DFT results

When BiMoN3 (Ama2, No. 40) (uniaxial strain ε = -1% along [100]) is calculated with SevenNet-l3i5 (machine-learned potential), the volume is 16.3 Å³ per atom.
When titanite-type CaGe2O5 (C2/c, No. 15) is calculated with M06, the computed smallest direct gap is 5.327 eV.
We ran evGW0@PBEsol on ordered LaTa0.5Nb0.5O4 (P2, No. 3) and found that its computed smallest direct gap is 6.050 eV.
When Mo2ReSSe5 (Cm, No. 8) (pressurized to 8 GPa) is calculated with LDA, the density of states within about 0.2 eV of the Fermi level is 0.403 states/eV per atom.